Calculated properties

| formula | space group | case | observed | theory | remark | surface formation energy [J/m²] |
|---|---|---|---|---|---|---|
| trigonal tellurium | - | (10-11) surface plane, slab thickness = 8.4 Å | - | revPBE+D3(BJ) | - | 0.92 |
| Zr2InC MAX phase | P63/mmc | (11-20) surface, 5.0 Å film | - | DFT-PBEsol | - | 2.14 |
| yttrium niobate | P21 | (100) surface plane, slab thickness = 15.3 Å | - | DFT-PBEsol | - | 1.04 |
| Fe4Co | R-3m | (10-11) surface plane, slab thickness = 8.3 Å | - | DFT-PBEsol | doubtful | 3.75 |
| Sn4GeSeTe4 | R3m | (11-20) surface plane, slab thickness = 8.8 Å | - | DFT (LDA) | doubtful: it includes the strain energy of another functional's geometry | 0.37 |
| monoclinic sodium hydroxide | - | (010) surface plane, slab thickness = 10.1 Å | - | DFT-PBE | doubtful: it includes the strain energy of another functional's geometry | 0.42 |
| Ga4PAs2Sb | Cm | (010) surface plane, slab thickness = 6.2 Å | - | DFT-PBE | - | 0.55 |
| PbSn | Pmma | (110) surface plane, slab thickness = 11.8 Å | - | DFT-PBEsol | - | 0.07 |
| PbSiGe2 | P3m1 | (11-20) surface plane, slab thickness = 4.1 Å | - | optB88-vdW | - | 0.62 |
| zinc-blende indium antimonide | - | (110) surface plane, slab thickness = 11.5 Å | - | DFT (r2SCAN) | - | 0.45 |
| LaIrSi3 | I4mm | (100) surface plane, slab thickness = 6.4 Å | - | DFT-PBE | - | 1.22 |
| delta-TiH2 | Fm-3m | (111) surface, 23.0 Å film | - | DFT-PBE | - | 1.30 |
| baddeleyite-type hafnium oxide | - | (001) surface plane, slab thickness = 10.6 Å | - | DFT (LDA) | doubtful: it includes the strain energy of another functional's geometry | 2.26 |
| TaW2 | Fmmm | (001) surface plane, slab thickness = 6.8 Å | - | DFT-PBEsol | - | 3.61 |
| Ga2AlAs2Sb | P3m1 | (11-20) surface plane, slab thickness = 8.2 Å | - | DFT (r2SCAN) | - | 0.63 |
| Sr2Bi | I4/mmm | (100) surface plane, slab thickness = 7.5 Å | - | DFT-PBEsol | - | 0.54 |
| hafnium silicate | I41/amd | (110) surface plane, slab thickness = 7.0 Å | - | DFT-PBE | doubtful: it includes the strain energy of another functional's geometry | 1.18 |
| lead chromate | Cmmm | (010) surface plane, slab thickness = 13.4 Å | - | PET-OMat-S (machine-learned potential) | - | 0.43 |
| tantalum | Im-3m | (110) surface plane, slab thickness = 16.4 Å | Ta (Im-3m): mean surface energy = 2.5 J/m² (solid at melting point) | DFT-PBE | - | 2.31 |
| Pb3CdS4 | R-3m | (11-20) surface plane, slab thickness = 8.2 Å | - | PET-OMat-S (machine-learned potential) | - | 0.19 |
| 4H-copper | P63/mmc | (10-10) surface plane, slab thickness = 6.7 Å | Cu (Fm-3m): mean surface energy = 1.67 J/m² (solid-vapour, used for boundary data at 1065 C) | rSCAN | doubtful: it includes the strain energy of another functional's geometry | 1.59 |
| WSnS2Te2 | Imm2 | (110) surface, 10.7 Å film | - | revPBE | doubtful: it includes the strain energy of another functional's geometry | 0.11 |
| BaFe2PAs | I4mm | (100) surface, 7.7 Å film | - | DFT-PBEsol | doubtful | 1.60 |
| HfTiH4 | R-3m | (11-20) surface plane, slab thickness = 4.9 Å | - | PET-MAD-S 1.6 (machine-learned potential) | - | 1.77 |